normal Si–Si bond in the vicinity of the Si(001)-SiO₂ interface (model no. 3), 1.6 Å into the Si from interface 1, total charge +1, reaction: Si-H-Si → Si-Si + H on a nearby anion | r2SCAN + harmonic transition-state theory (remark: one path at one site in one model; only H's modes are counted; no tunnelling; not checked against measurements) | KIE (k_H/k_D) of the forward reaction at 125 °C 2.2 | KIE (k_H/k_D) of the forward reaction at 400 °C 1.7